{"compound": "A15 Mo3Sn", "space_group": "Pm-3n", "system": "(100) surface, slab: large", "method": "RPBE", "N adsorption energy (RPBE) [eV]": -1.19, "O adsorption energy (RPBE) [eV]": -1.33, "difference in energy of adsorption (N minus O) at the GGA-RPBE level [eV]": 0.15}
{"compound": "monoclinic Ca₈Ge₁₁OsO₃₂", "space_group": "C2/m", "method": "r2SCAN meta-GGA", "remark": "the magnetic order is undecided", "magnetic moment per atom [μB per atom]": 0.00}
{"compound": "trigonal KNa₂Cu₂AgP₂", "space_group": "P3̄m1", "method": "r2SCAN meta-GGA", "r2SCAN high-frequency relative permittivity": 9.25}
{"compound": "Li6Ca3MgP2N8", "space_group": "Pm", "method": "r2SCAN meta-GGA", "ΔHf [eV per atom]": -1.00}